## amorphous Si53Al47 oxynitride with 37% N
r2SCAN+rVV10 results
remark: a learned potential made the glass
Cahill-Pohl minimum thermal conductivity at 300 K: 1.4 W/m·K
high-temperature minimum thermal conductivity (Cahill model): 1.9 W/m·K
longitudinal wave velocity: 8.14 km/s
transverse speed of sound: 4.70 km/s